{"formula": "Pd2OF2", "sg": "I4_1/amd, tetragonal", "xc": "r²SCAN", "occupation n_4d per Pd atom": 8.5, "normalized first moment of the occupied Pd 4d projected density of states about the VBM [eV]": -1.60, "occupation n_2p per O atom": 4.8, "normalized first moment of the occupied O 2p projected density of states about the VBM [eV]": -5.22, "occupation n_2p per F atom": 5.6, "normalized first moment of the occupied F 2p projected density of states about the VBM [eV]": -4.52}
{"formula": "ordered CaIrGa0.5Al0.5", "sg": "Ibam, orthorhombic", "xc": "r²SCAN", "occupation n_3p per Al atom": 2.1, "EF-referenced center of mass of the occupied Al 3p partial DOS [eV]": -3.91}
{"formula": "AgMnBaP", "sg": "P4/nmm, tetragonal", "xc": "r²SCAN", "occupation n_5p per Ba atom": 6.0, "EF-referenced center of mass of the occupied Ba 5p partial DOS [eV]": -14.49, "occupation n_3d per Mn atom": 5.6, "EF-referenced center of mass of the occupied Mn 3d partial DOS [eV]": -3.67, "occupation n_4d per Ag atom": 9.9, "EF-referenced center of mass of the occupied Ag 4d partial DOS [eV]": -4.88}
{"formula": "In4Y3La", "sg": "Pmma, orthorhombic", "xc": "r²SCAN", "occupation n_5d per La atom": 2.4, "EF-referenced center of mass of the occupied La 5d partial DOS [eV]": -1.90, "occupation n_4f per La atom": 0.1, "EF-referenced center of mass of the occupied La 4f partial DOS [eV]": -1.15, "occupation n_4d per Y atom": 2.0, "EF-referenced center of mass of the occupied Y 4d partial DOS [eV]": -1.88}
{"formula": "InHf4AsN2", "sg": "P-6m2, hexagonal", "xc": "r²SCAN", "occupation n_4s per As atom": 1.4, "EF-referenced center of mass of the occupied As 4s partial DOS [eV]": -11.98, "occupation n_4p per As atom": 3.7, "EF-referenced center of mass of the occupied As 4p partial DOS [eV]": -3.80, "occupation n_2p per N atom": 4.0, "EF-referenced center of mass of the occupied N 2p partial DOS [eV]": -5.96}
{"formula": "Cu4PtZr", "sg": "F-43m, cubic", "xc": "r²SCAN", "occupation n_4d per Zr atom": 3.3, "EF-referenced center of mass of the occupied Zr 4d partial DOS [eV]": -2.79, "occupation n_5d per Pt atom": 9.1, "EF-referenced center of mass of the occupied Pt 5d partial DOS [eV]": -3.37, "occupation n_3d per Cu atom": 9.7, "EF-referenced center of mass of the occupied Cu 3d partial DOS [eV]": -3.20}
{"formula": "Sr2Au4Sn3Bi", "sg": "P-4m2", "xc": "r²SCAN", "occupation n_6s per Bi atom": 1.9, "EF-referenced center of mass of the occupied Bi 6s partial DOS [eV]": -11.09, "occupation n_6p per Bi atom": 3.5, "EF-referenced center of mass of the occupied Bi 6p partial DOS [eV]": -3.30}
{"formula": "NbCs2Cl5F", "sg": "I4mm, tetragonal", "xc": "r2SCAN+rVV10", "occupation n_5p per Cs atom": 6.0, "normalized first moment of the occupied Cs 5p projected density of states about the VBM [eV]": -8.13, "occupation n_4d per Nb atom": 3.0, "normalized first moment of the occupied Nb 4d projected density of states about the VBM [eV]": -4.13, "occupation n_3p per Cl atom": 5.5, "normalized first moment of the occupied Cl 3p projected density of states about the VBM [eV]": -3.61}
{"formula": "eakerite (Ca2Al2SnSi6O18(OH)2·2H2O)", "xc": "r²SCAN", "occupation n_1s per H atom": 0.3, "normalized first moment of the occupied H 1s projected density of states about the VBM [eV]": -6.51, "occupation n_3p per Si atom": 0.9, "normalized first moment of the occupied Si 3p projected density of states about the VBM [eV]": -4.35, "occupation n_2p per O atom": 5.2, "normalized first moment of the occupied O 2p projected density of states about the VBM [eV]": -2.67}
{"formula": "Pd4Zr3Ge4", "sg": "Immm, orthorhombic", "xc": "r²SCAN", "occupation n_4d per Zr atom": 3.0, "EF-referenced center of mass of the occupied Zr 4d partial DOS [eV]": -2.50, "occupation n_4d per Pd atom": 9.2, "EF-referenced center of mass of the occupied Pd 4d partial DOS [eV]": -4.02, "occupation n_4s per Ge atom": 1.3, "EF-referenced center of mass of the occupied Ge 4s partial DOS [eV]": -9.58}
{"formula": "GdCrBr6", "sg": "C2", "xc": "r2SCAN+U+rVV10", "occupation n_5d per Gd atom": 1.7, "occupation n_4f per Gd atom": 7.1, "normalized first moment of the occupied Gd 4f projected density of states about the VBM [eV]": -3.81, "occupation n_3d per Cr atom": 4.5, "normalized first moment of the occupied Cr 3d projected density of states about the VBM [eV]": -2.09, "occupation n_4p per Br atom": 5.3}
{"formula": "Rh4MnY2Ge3", "sg": "P-4m2, tetragonal", "xc": "r²SCAN", "occupation n_4s per Ge atom": 1.4, "EF-referenced center of mass of the occupied Ge 4s partial DOS [eV]": -9.45, "occupation n_4p per Ge atom": 2.9, "EF-referenced center of mass of the occupied Ge 4p partial DOS [eV]": -3.69}
{"formula": "Ru2Sc3Y2", "sg": "C2/m, monoclinic", "xc": "r²SCAN", "occupation n_4d per Y atom": 2.0, "EF-referenced center of mass of the occupied Y 4d partial DOS [eV]": -1.76, "occupation n_3d per Sc atom": 1.7, "EF-referenced center of mass of the occupied Sc 3d partial DOS [eV]": -1.75, "occupation n_4d per Ru atom": 7.6, "EF-referenced center of mass of the occupied Ru 4d partial DOS [eV]": -2.17}
{"formula": "FeOs2Be3", "sg": "P63/mmc", "xc": "r²SCAN", "occupation n_3d per Fe atom": 6.8, "EF-referenced center of mass of the occupied Fe 3d partial DOS [eV]": -2.86, "occupation n_5d per Os atom": 6.8, "EF-referenced center of mass of the occupied Os 5d partial DOS [eV]": -3.81}
{"formula": "IrMnSi", "sg": "Pnma, orthorhombic", "xc": "r²SCAN", "occupation n_3d per Mn atom": 5.6, "EF-referenced center of mass of the occupied Mn 3d partial DOS [eV]": -3.29, "occupation n_5d per Ir atom": 8.2, "EF-referenced center of mass of the occupied Ir 5d partial DOS [eV]": -3.88, "occupation n_3p per Si atom": 3.1, "EF-referenced center of mass of the occupied Si 3p partial DOS [eV]": -4.81}
{"formula": "PdNaRbSb2", "sg": "Cmcm, orthorhombic", "xc": "r2SCAN+rVV10", "occupation n_4p per Rb atom": 6.0, "EF-referenced center of mass of the occupied Rb 4p partial DOS [eV]": -12.31, "occupation n_4d per Pd atom": 9.4, "EF-referenced center of mass of the occupied Pd 4d partial DOS [eV]": -2.86, "occupation n_5s per Sb atom": 1.7, "EF-referenced center of mass of the occupied Sb 5s partial DOS [eV]": -9.21}